{"formula": "ThCr2Si2-type ScCo2Si2", "xc": "SCAN", "density of states within about 0.2 eV of the Fermi level [states/eV per atom]": 0.389}
{"formula": "ZnCu2O3", "sg": "P-3m1", "xc": "r2SCAN meta-GGA", "density [g/cm³]": 7.056, "mean distance to the nearest neighbour [Å]": 2.108, "lattice constant a [Å]": 2.992, "lattice constant c [Å]": 7.301, "mean distance from the Cu site to its 6 nearest neighbours [Å]": 2.111}
{"formula": "Ca2SrNSb", "sg": "P4/mmm", "xc": "GW (G0W0@PBE)", "calculated band gap [eV]": 0.56}
{"formula": "tetragonal zirconium(II) hydride", "measured": "bulk modulus = 125 GPa", "xc": "PET-OMAD-S (machine-learned potential)", "bulk modulus [GPa]": 128}
{"formula": "GeC (germanium carbide)", "sg": "R-3m", "case": "+2.4% (0001) biaxial strain", "xc": "GGA-PBEsol", "shear modulus (Hill average) [GPa]": 124.8, "Young's modulus (Hill average) [GPa]": 285.3, "elastic constant C11 [GPa]": 320.1, "elastic constant C12 [GPa]": 38.55, "elastic constant C13 [GPa]": 24.91}
{"formula": "In3Sn", "sg": "I4/mmm", "xc": "PET-OMat-S (machine-learned potential)", "remark": "doubtful: the cell and its end members may not have kept one structure", "energy of mixing from In and Sn in the I4/mmm structure [meV/atom]": -18.62}
{"formula": "RbLuTe2", "sg": "R-3m", "xc": "GGA-PBEsol", "electron effective mass [electron masses]": 0.42}
{"formula": "Na2Te (disodium telluride)", "sg": "Fm-3m", "case": "at 6 GPa", "xc": "GGA-PBEsol", "remark": "doubtful", "hole mass (harmonic mean over directions) [m_e]": 0.595}
{"formula": "Sb2GaP2As", "sg": "I-4m2", "xc": "GGA-PBEsol", "remark": "without LO-TO splitting", "highest zone-center phonon [cm⁻¹]": 337}
{"formula": "Mg2SrN2", "sg": "P-3m1", "case": "+0.8% (0001) biaxial strain", "xc": "r2SCAN meta-GGA", "hole mass (harmonic mean over directions) [m_e]": 0.543, "energy relative to the unstrained cell [meV/atom]": 1.190, "mean in-plane stress, positive in tension [GPa]": 1.770}
{"formula": "rock-salt lanthanum monosulphide", "case": "+2% (001) biaxial strain", "xc": "r2SCAN meta-GGA", "density of states within about 0.2 eV of the Fermi level [states/eV per atom]": 0.589, "mean Fermi velocity [10⁵ m/s]": 6.828, "Drude plasma energy (mean over directions) [eV]": 5.637, "Drude plasma energy (in the basal plane) [eV]": 5.545, "Drude plasma energy (along c) [eV]": 5.817, "resistivity times mean free path, ρλ (mean over directions) [10⁻¹⁶ Ω m²]": 11.69}
{"formula": "rock-salt tantalum(IV) carbide", "sg": "Fm-3m", "case": "at 16 GPa", "measured": "TaC (NaCl type, Fm-3m) at ambient pressure: density = 14.5 g/cm³ (X-ray density); TaC (cubic, Fm-3m) at ambient pressure: a = 4.454 Å", "xc": "GGA-PBEsol", "lattice constant a [Å]": 4.378, "density [g/cm³]": 15.28, "mean distance to the nearest neighbour [Å]": 2.189, "shortest distance from C to its first shell of neighbours [Å]": 2.189, "longest distance from C to its first shell of neighbours [Å]": 2.189, "change in volume [%]": -4.165}
{"formula": "AlRuTi2", "sg": "Fm-3m", "xc": "DFT-LDA", "density of states within about 0.2 eV of the Fermi level [states/eV per atom]": 0.941, "mean Fermi velocity [10⁵ m/s]": 2.296}
{"formula": "δ-TiH2", "sg": "Fm-3m", "xc": "GGA-PBE", "density of states within about 0.4 eV of the Fermi level [states/eV per atom]": 0.461}
{"formula": "hcp lutecium", "measured": "bulk modulus = 47.6 GPa (hcp, 300 K)", "xc": "GGA-PBEsol", "bulk modulus [GPa]": 50}
{"formula": "Ag7Li", "sg": "Fm-3m", "case": "keeping the LiPt7 lattice", "xc": "GGA-PBEsol", "density of states within about 0.2 eV of the Fermi level [states/eV per atom]": 0.281}